CsKGeBr4 [I4mm] / r²SCAN+rVV10 / electrons per atom (filled shells, Cs 5p) 6.0 / band centre from the valence band top (filled shells, Cs 5p) -8.25 eV / electrons per atom (filled shells, K 3p) 6.0 / band centre from the valence band top (filled shells, K 3p) -14.09 eV / electrons per atom (filled shells, Ge 4s) 1.9 / band centre from the valence band top (filled shells, Ge 4s) -7.00 eV
L21 Pd2SnZr / DFT (r2SCAN) / electrons per atom (filled shells, Pd 4d) 9.3 / band centre from the Fermi level (filled shells, Pd 4d) -3.60 eV / electrons per atom (filled shells, Zr 4d) 2.9 / band centre from the Fermi level (filled shells, Zr 4d) -2.82 eV / electrons per atom (filled shells, Sn 5s) 1.3 / band centre from the Fermi level (filled shells, Sn 5s) -8.36 eV
AuCuLa2Rh [P21/m] / DFT (r2SCAN) / electrons per atom (filled shells, La 5d) 2.2 / band centre from the Fermi level (filled shells, La 5d) -2.34 eV / electrons per atom (filled shells, La 4f) 0.2 / band centre from the Fermi level (filled shells, La 4f) -2.07 eV / electrons per atom (filled shells, Rh 4d) 8.3 / band centre from the Fermi level (filled shells, Rh 4d) -2.56 eV
CaP6Pa2Sr3 [C2/m] / r²SCAN+rVV10 / electrons per atom (filled shells, Pa 6d) 3.0 / electrons per atom (filled shells, Pa 5f) 1.6 / band centre from the valence band top (filled shells, Pa 5f) -0.54 eV / electrons per atom (filled shells, P 3p) 4.2 / band centre from the valence band top (filled shells, P 3p) -1.13 eV
Sr2GaNbO6 [C2/m] / DFT (r2SCAN) / electrons per atom (filled shells, Ga 4s) 0.5 / band centre from the valence band top (filled shells, Ga 4s) -6.09 eV / electrons per atom (filled shells, Ga 4p) 0.7 / band centre from the valence band top (filled shells, Ga 4p) -3.87 eV / electrons per atom (filled shells, Nb 4d) 2.6 / band centre from the valence band top (filled shells, Nb 4d) -3.58 eV
HfPSbTi [P63mc] / DFT (r2SCAN) / electrons per atom (filled shells, Hf 5d) 3.2 / band centre from the Fermi level (filled shells, Hf 5d) -3.09 eV / electrons per atom (filled shells, Ti 3d) 3.0 / band centre from the Fermi level (filled shells, Ti 3d) -2.22 eV / electrons per atom (filled shells, Sb 5s) 1.5 / band centre from the Fermi level (filled shells, Sb 5s) -9.81 eV
Fe2GaMn [I4/mmm] / DFT (r2SCAN) / electrons per atom (filled shells, Fe 3d) 6.7 / band centre from the Fermi level (filled shells, Fe 3d) -2.87 eV / electrons per atom (filled shells, Mn 3d) 5.7 / band centre from the Fermi level (filled shells, Mn 3d) -2.65 eV / electrons per atom (filled shells, Ga 4s) 1.3 / band centre from the Fermi level (filled shells, Ga 4s) -7.58 eV
Ac(CN2)F [Cmcm] / DFT (r2SCAN) / electrons per atom (filled shells, Ac 6d) 1.0 / band centre from the valence band top (filled shells, Ac 6d) -4.08 eV / electrons per atom (filled shells, Ac 5f) 0.4 / band centre from the valence band top (filled shells, Ac 5f) -3.56 eV / electrons per atom (filled shells, C 2p) 1.9 / band centre from the valence band top (filled shells, C 2p) -4.97 eV
Ge2In3La3Pt [P-62m] / DFT (r2SCAN) / electrons per atom (filled shells, Ge 4p) 2.8 / band centre from the Fermi level (filled shells, Ge 4p) -2.42 eV
MgO9Os2Sr3 [P-3m1] / DFT (r2SCAN) / electrons per atom (filled shells, Os 5d) 5.3 / band centre from the valence band top (filled shells, Os 5d) -4.78 eV / electrons per atom (filled shells, O 2p) 5.1 / band centre from the valence band top (filled shells, O 2p) -3.93 eV
InSe3V [P21/m] / DFT (r2SCAN) / electrons per atom (filled shells, In 5s) 1.1 / band centre from the valence band top (filled shells, In 5s) -6.42 eV / electrons per atom (filled shells, In 5p) 1.5 / electrons per atom (filled shells, V 3d) 3.7 / band centre from the valence band top (filled shells, V 3d) -1.60 eV / electrons per atom (filled shells, Se 4p) 4.5
La2Co2Sn [Cmmm] / DFT (r2SCAN) / electrons per atom (filled shells, La 5d) 2.3 / band centre from the Fermi level (filled shells, La 5d) -2.01 eV / electrons per atom (filled shells, La 4f) 0.2 / band centre from the Fermi level (filled shells, La 4f) -1.31 eV / electrons per atom (filled shells, Co 3d) 7.8 / band centre from the Fermi level (filled shells, Co 3d) -2.15 eV
bismuth nickel manganese oxide (Bi2NiMnO6) [C2/c] / r²SCAN+U / electrons per atom (filled shells, Mn 3d) 4.8 / band centre from the valence band top (filled shells, Mn 3d) -4.17 eV / electrons per atom (filled shells, O 2p) 5.0 / band centre from the valence band top (filled shells, O 2p) -2.98 eV
CaCu2In2 [C2/m] / DFT (r2SCAN) / electrons per atom (filled shells, Cu 3d) 9.8 / band centre from the Fermi level (filled shells, Cu 3d) -3.18 eV / electrons per atom (filled shells, In 5s) 1.3 / band centre from the Fermi level (filled shells, In 5s) -5.59 eV / electrons per atom (filled shells, In 5p) 2.6 / band centre from the Fermi level (filled shells, In 5p) -2.64 eV
Ba3Nb4O15Ti [Pc] / DFT (r2SCAN) / electrons per atom (filled shells, O 2p) 5.0 / band centre from the valence band top (filled shells, O 2p) -2.28 eV
H7LaMg2 [P41212] / DFT (r2SCAN) / electrons per atom (filled shells, La 5d) 2.1 / band centre from the valence band top (filled shells, La 5d) -2.44 eV / electrons per atom (filled shells, La 4f) 0.2 / band centre from the valence band top (filled shells, La 4f) -1.02 eV / electrons per atom (filled shells, H 1s) 1.4 / band centre from the valence band top (filled shells, H 1s) -2.47 eV
BaV(BF4)F6 [Pnma] / DFT (r2SCAN) / electrons per atom (filled shells, F 2p) 5.5 / band centre from the valence band top (filled shells, F 2p) -1.74 eV
Na2MgF4 [Pbam] / DFT (r2SCAN) / electrons per atom (filled shells, F 2p) 5.8 / band centre from the valence band top (filled shells, F 2p) -1.03 eV
Ca3P4Zn2 [C2/m] / DFT (r2SCAN) / electrons per atom (filled shells, Zn 3d) 10 / band centre from the Fermi level (filled shells, Zn 3d) -7.69 eV / electrons per atom (filled shells, P 3p) 4.6 / band centre from the Fermi level (filled shells, P 3p) -3.01 eV
Ag4Al3Ca2In [P-4m2] / DFT (r2SCAN) / electrons per atom (filled shells, Al 3p) 2.7 / band centre from the Fermi level (filled shells, Al 3p) -2.47 eV
C26H22Br2N2O2 [P-1] / r²SCAN+rVV10 / electrons per atom (filled shells, N 2p) 2.9 / band centre from the valence band top (filled shells, N 2p) -6.54 eV / electrons per atom (filled shells, Br 4p) 5.7 / band centre from the valence band top (filled shells, Br 4p) -0.44 eV
Li2BiInSe4 [P2/m] / DFT (r2SCAN) / electrons per atom (filled shells, Bi 6s) 2.0 / band centre from the valence band top (filled shells, Bi 6s) -9.94 eV / electrons per atom (filled shells, Bi 6p) 2.2 / electrons per atom (filled shells, In 5s) 1.0 / band centre from the valence band top (filled shells, In 5s) -5.74 eV / electrons per atom (filled shells, In 5p) 1.6
PdSr2Zn7 [P-4m2] / DFT (r2SCAN) / electrons per atom (filled shells, Pd 4d) 9.7 / band centre from the Fermi level (filled shells, Pd 4d) -2.95 eV / electrons per atom (filled shells, Zn 3d) 10 / band centre from the Fermi level (filled shells, Zn 3d) -7.39 eV
C12H32CuF2N4O4 [P-1] / r²SCAN+rVV10 / electrons per atom (filled shells, N 2p) 4.1 / band centre from the valence band top (filled shells, N 2p) -6.09 eV / electrons per atom (filled shells, H 1s) 0.6 / band centre from the valence band top (filled shells, H 1s) -6.45 eV / electrons per atom (filled shells, Cu 3d) 9.4 / band centre from the valence band top (filled shells, Cu 3d) -2.73 eV
C15H13AgN8O3 [P-1] / r²SCAN+rVV10 / electrons per atom (filled shells, Ag 4d) 9.9 / band centre from the valence band top (filled shells, Ag 4d) -1.24 eV / electrons per atom (filled shells, C 2p) 2.8 / band centre from the valence band top (filled shells, C 2p) -5.29 eV / electrons per atom (filled shells, O 2p) 4.5 / band centre from the valence band top (filled shells, O 2p) -3.25 eV
SbTi2 [P4/nmm] / DFT (r2SCAN) / electrons per atom (filled shells, Ti 3d) 3.0 / band centre from the Fermi level (filled shells, Ti 3d) -1.50 eV / electrons per atom (filled shells, Sb 5s) 1.5 / band centre from the Fermi level (filled shells, Sb 5s) -10.47 eV / electrons per atom (filled shells, Sb 5p) 3.9 / band centre from the Fermi level (filled shells, Sb 5p) -3.82 eV
Ba2FeLaO5 [P21/c] / r²SCAN+U / electrons per atom (filled shells, Ba 5p) 5.9 / band centre from the valence band top (filled shells, Ba 5p) -11.03 eV / electrons per atom (filled shells, La 5d) 1.3 / band centre from the valence band top (filled shells, La 5d) -2.14 eV / electrons per atom (filled shells, La 4f) 0.3 / band centre from the valence band top (filled shells, La 4f) -1.17 eV
HgZn2NpO6 [P-1] / DFT (r2SCAN) / electrons per atom (filled shells, Np 5f) 3.6 / band centre from the valence band top (filled shells, Np 5f) -1.56 eV / electrons per atom (filled shells, O 2p) 4.9 / band centre from the valence band top (filled shells, O 2p) -2.74 eV
YRh2B [P6222] / DFT (r2SCAN) / electrons per atom (filled shells, Y 4d) 1.9 / band centre from the Fermi level (filled shells, Y 4d) -2.57 eV / electrons per atom (filled shells, Rh 4d) 8.3 / band centre from the Fermi level (filled shells, Rh 4d) -2.59 eV / electrons per atom (filled shells, B 2p) 2.3 / band centre from the Fermi level (filled shells, B 2p) -3.80 eV
C11H16ClNO2 [P-1] / r²SCAN+rVV10 / electrons per atom (filled shells, C 2p) 2.8 / band centre from the valence band top (filled shells, C 2p) -4.60 eV / electrons per atom (filled shells, H 1s) 0.7 / band centre from the valence band top (filled shells, H 1s) -4.87 eV / electrons per atom (filled shells, O 2p) 4.6 / band centre from the valence band top (filled shells, O 2p) -3.45 eV
Li2SrSiO4 [P3121] / DFT (r2SCAN) / electrons per atom (filled shells, Si 3p) 0.9 / band centre from the valence band top (filled shells, Si 3p) -3.23 eV / electrons per atom (filled shells, O 2p) 5.3 / band centre from the valence band top (filled shells, O 2p) -1.66 eV
K3Nb2O9U [P-3m1] / r²SCAN+U / electrons per atom (filled shells, Nb 4d) 2.5 / band centre from the valence band top (filled shells, Nb 4d) -4.33 eV / electrons per atom (filled shells, O 2p) 4.8 / band centre from the valence band top (filled shells, O 2p) -2.86 eV